Simulation summary

Compound, Space group, Case, Method, Electronic density of states near the Fermi level (within about 0.2 eV) [states/eV per atom], Largest on-site spin moment [Bohr magnetons]
ScCoO3, P4mm, at 3 GPa, DFT (PBE), 0.405, 1.616